Calculated properties

PBEsol predicts that Sn_Pb (q = 0) (next to 3 Se and 3 Te) in Pb2SnSe2Te (#156) (24-atom simulation cell, with respect to the elemental phases) has a formation energy of 0.19 eV.